{"compound": "additional copper atom in the amorphous Al3O3N matrix", "system": "q = +1, mean over supercells", "method": "DFT-r2SCAN", "remark": "a learned potential made the glass", "Bader charge of Cu in the initial-state minimum before the hop [e]": 0.55, "M_tot (initial state of migration) [μB]": 0, "Cu nearest-neighbor distance before migration [Å]": 1.87, "E_strain(IS) of the amorphous host, migration [eV]": 0.79}
{"compound": "4H-SiC", "system": "Au_Si center, polytype 4H, Si h-site, defect charge -1, spin 2S = 2", "method": "DFT-r2SCAN", "Au displacement from the ideal lattice site [Å]": 0.05}
{"compound": "a-InGaZnO4", "system": "Zn atom (bonded to 4 O; 3.76 Å from the defect) at interstitial H (charge -1; as a hydroxyl; nearest metals Zn at 2.3 Å, In at 2.4 Å, Zn at 2.4 Å, Zn at 2.5 Å and Zn at 2.8 Å)", "method": "DFT-r2SCAN", "remark": "not checked against measurements; a learned potential made the glass; it may ionize in a larger cell; metals trap two of the electrons, and in HSE06 such forms are almost never as stable as charge +1; includes a lasting rearrangement of the glass; without the cell's charged background, about 0.2 eV higher per unit of positive charge; with the core hole its sign may differ", "Zn 1s binding energy shift without final-state effects, relative to the Zn average in the defect-free film [eV]": 0.33, "Zn 1s binding energy shift without final-state effects, relative to the same atom in the absence of the defect [eV]": 0.18}
{"compound": "amorphous indium-zinc oxide (1:3 In:Zn)", "system": "O atom (bonded to 1 In and 3 Zn; to 1 In and 4 Zn without the defect; 2.85 Å from the defect) at an O vacancy holding one H (charge -1; as H on metal; the missing O was bonded to 1 In and 3 Zn; nearest metals Zn at 1.9 Å, Zn at 2.0 Å, Zn at 2.1 Å, In at 2.1 Å and Zn at 3.0 Å)", "method": "LAK on r2SCAN geometries", "remark": "such values missed their lab check; a learned potential made the glass; it may ionize in a larger cell; metals trap two of the electrons, and in HSE06 such forms are almost never as stable as charge +1", "C_Q (e²qQ/h) of ¹⁷O [MHz]": 2.61}
{"compound": "aqueous equilibrium [Ru(SO4)(H2O)5]⁺ + SO4²⁻ ⇌ [Ru(SO4)2(H2O)4]⁻ + H2O", "system": "ligand, in any protonation state: sulfate", "method": "r2SCAN-D4/SMD//B3LYP-D4 with 12 explicit outer waters", "remark": "the same calculation in ωB97M-V/SMD missed its lab check; the method's mean absolute error on like measurements is 1.9 log units; a structure keeps a stray imaginary mode", "log10 of the association constant at 25 °C": 4.8}
{"compound": "gaseous TiHCl", "system": "name: chlorohydridotitanium", "method": "r2SCAN-D4//ωB97X-D3(BJ)", "remark": "not checked against measurements; a ground state's spin is unsure", "adiabatic electron affinity (EA_a) [eV]": 1.09, "VDE (anion) [eV]": 1.30}
{"compound": "pseudomorphic Re film on Pt(110)", "method": "r2SCAN+rVV10", "remark": "this method missed its lab check on wetting; the program warned about an electronic state; the slab's magnetism may be an artefact", "energy change per atom on transferring metal from its unstrained bulk to monolayer 1 (negative when it wets) [eV]": 0.84, "energy cost per atom of growing monolayer 2 from strain-free bulk metal [eV]": -0.02, "energy cost per atom of growing monolayer 3 from strain-free bulk metal [eV]": -0.25, "excess surface energy of the monolayer-covered substrate over the bare substrate, bulk-metal reference [J/m2]": 1.23, "binding energy per atom of the first monolayer relative to free atoms (positive = bound) [eV]": 7.12, "burial energy per atom of the first monolayer, below the substrate's top layer [eV]": -0.97}
{"compound": "the aqueous cleavage of the Si-Si bond of Si(OH)3-SiH3 (a cluster model of silicon) by HF", "system": "4 further explicit waters, etchant at 1 mol/L, an alternative to the lowest path found, associative path", "method": "DLPNO-CCSD(T)/CBS//B3LYP-D4 plus ωB97M-V/SMD solvation", "remark": "this method missed its lab check", "effective activation Gibbs energy at 25 °C (maximum rise above the lowest preceding minimum, reactants included) [kJ/mol]": 79.6}
{"compound": "cubic CaF2", "system": "Al_Ca center, chemical potentials referenced to the elemental phases", "method": "r2SCAN with HSE06 band edges", "remark": "not checked against measurements", "midgap formation energy [eV]": 2.21, "stable charge state q at midgap EF [e]": 1}
{"compound": "Li atom adsorbed on the Al/Li-terminated (110) surface of L1_2 Al3Li", "system": "surface reconstructed within the as-cleaved cell, lowest-energy structure found", "method": "RPBE", "remark": "not checked against measurements; this form of the face wouldn't be stable in equilibrium", "E_f,eff (300 °C, stoichiometric bulk reference) [eV]": -0.04}
{"compound": "reaction Ti(N(CH3)2)(Cp)* → Ti(Cp)* + N(CH3)2* on Si-terminated C49-TiSi2(021) (axes a < c < b)", "method": "RPBE//rev-vdW-DF2", "remark": "this method puts whole depositions too far uphill", "reaction energy E_rxn, non-interacting separate adsorbates [eV]": -0.98}
{"compound": "ferroelectric o-phase (Pca21) Hf0.5Zr0.5O2 (001) layer between two grounded Ti-terminated TiN (111) contacts", "system": "8 cation planes thick, ordered alloy, rock-salt TiN strained to fit the film, abrupt single-domain model, polarization counted from cubic fluorite, with 1 O removed for each outermost cation at its top interface, polarized toward the top interface", "method": "r2SCAN+rVV10", "remark": "not checked against measurements; a band edge is near the Fermi level in r2SCAN+rVV10, so carriers may spill into the film; the reference film became distorted at an interface", "change in conduction band offset at the top electrode relative to the stoichiometric interface [eV]": -0.36}